Crystal  Symmetry  Functional  Average linear thermal expansion coefficient at 300 K (HSE06, full QHA) [ppm/K]
MnP-type GeRh  -  fully quasi-harmonic phonons in HSE06 (with r2SCAN's k-mesh correction)  12.5
S2Sc3Se  No. 164  fully quasi-harmonic phonons in HSE06 (with r2SCAN's k-mesh correction)  15.9